First-principles data

We ran r²SCAN on a regular Al-O bond near the o-HfO₂(100)/a-Al₂O₃ interface (1.1 Å into the amorphous Al2O3 from interface 1, total charge 0, reaction: Al-O + H2 → Al-H + H-O) (remark: one path at one site in one model; may include a change elsewhere in the stack; not checked against measurements) and found that its energy of the initial state relative to the neutral site alone and H2 in the gas is 1.96 eV and its energy of the final state relative to the neutral site alone and H2 in the gas is 2.19 eV.
When an O vacancy near the interface of Al-doped HfO₂/SiO₂ on Si(001) (0.2 Å into the amorphous HfO2 from interface 3, the second interface of SiO2 with HfO2, total charge 0, reaction: the O vacancy + H2 → 2 H on its cations) is calculated with r2SCAN+rVV10 (remark: one path at one site in one model; may include a change elsewhere in the stack; not checked against measurements), the energy of the initial state relative to the neutral site alone and H2 in the gas is -0.13 eV, the energy of the transition state relative to the neutral site alone and H2 in the gas is 0.23 eV and the energy of the final state relative to the neutral site alone and H2 in the gas is -0.09 eV.
We ran r2SCAN+rVV10 on an O vacancy near the interface of amorphous Al2O3 on SnO(001) (2.7 Å into the SnO from interface 1, total charge 0, reaction: the O vacancy + H2 → 2 H on its cations) (remark: one path at one site in one model; not checked against measurements) and found that its energy of the initial state relative to the neutral site alone and H2 in the gas is -0.06 eV, its energy of the transition state relative to the neutral site alone and H2 in the gas is 1.00 eV and its energy of the final state relative to the neutral site alone and H2 in the gas is 0.08 eV.
We ran HSE on a regular Al-O bond near the interface of Al2O3 on Si(001) (1.8 Å into the amorphous Al2O3 from interface 1, the upper (001) face of Si against Al2O3, total charge 0, reaction: Al-O + H2 → Al-H + H-O) (remark: one path at one site in one model; not checked against measurements) and found that its energy of the initial state relative to the neutral site alone and H2 in the gas is 0.21 eV, its energy of the transition state relative to the neutral site alone and H2 in the gas is 1.58 eV and its energy of the final state relative to the neutral site alone and H2 in the gas is 1.02 eV.